Calculated properties

At the r2SCAN meta-GGA level, a Zn atom (bonded to 4 O; to 5 O without the defect; 3.45 Å from the defect) at interstitial H (charge +1; as a hydroxyl; nearest metals Ga at 2.4 Å, Ga at 2.5 Å, Zn at 2.7 Å, Ga at 3.0 Å and Ga at 3.1 Å) in InGaZnO4 (amorphous) (remark: not checked against measurements; a learned potential made the glass; without the cell's charged background, about 0.2 eV higher per unit of positive charge; with the core hole its sign may differ) shows an initial-state Zn 1s binding energy relative to the average for zinc in the defect-free film of 0.33 eV and a Zn 1s binding energy shift in the initial-state approximation, relative to the same atom without the defect of 0.28 eV.